| formula | symmetry | case | theory | remark | result |
|---|---|---|---|---|---|
| ordered Sc0.75In0.25N | Cmmm | - | PBEsol0 | - | theoretical band gap 2.47 eV |
| Al3Ga2InN6 | P3m1 | - | DFT-PBE | - | lattice constant a 3.224 Å; lattice constant c 15.82 Å; density 4.891 g/cm³; mean distance to the nearest neighbour 1.937 Å |
| GeZnO2 | P4mm | - | DFT (LDA) | doubtful | hole mass (harmonic mean over directions) 0.926 m_e |
| ordered Ga0.875Al0.125Sb0.25As0.75 | R3 | - | DFT-PBE | - | volume 23.5 Å³/atom |
| Pb4Pd | Ccce | under uniaxial strain of +0.5% in the [010] direction | DFT-PBEsol | - | uniaxial stress, positive in tension 0.202 GPa |
| Co5MnO12 | C2/m | - | PBE+D3(BJ) | - | density of states within about 0.4 eV of the Fermi level 0.728 states/eV per atom; spin polarisation near the Fermi level -58.78 % |
| Pb2Zn | I4/mcm | - | PET-OMAD-S (machine-learned potential) | - | formation energy 0.06 eV/atom |
| CsLi2CuO2 | I4/mmm | - | DFT-PBEsol | - | formation energy -1.25 eV/atom |